Computed values

HSE06 ΔSCF on r2SCAN+rVV10 geometries predicts that a surface F atom (bonded to Hf; accepting an H bond from O; 1.5 Å below the adsorbate-free surface's top heavy atom) beside intact adsorbed acetic acid on am-HfO2 with a surface F concentration of 6.7 at./nm² (areal coverage of 0.84 per square nanometer) (remark: its lab check passed, but had no case like this; one small patch, and a learned potential made the glass; the surface is metastable, as it has a lower form; at best metastable, as a reacted form is lower; a bond of the surface opens) has a F 1s core-level binding energy (CLBE, from the surface's pre-adsorption vacuum level, aligned to one measured peak) of 690.90 eV.

PBEsol predicts that the band of the O-H stretch of hydrogen-bonded OH bonded to two Al (2 modes per cell) at the reacting site before the step O-H* + Ru(EtCp)2 → O-Ru(EtCp)* + EtCpH on hydroxyl-terminated α-Al2O3(0001) (15.3 μ-OH/nm²) (slab model with a cell area of 1.4 nm²) has a mean bond length ⟨r⟩ of the stretching bonds of 0.989 Å.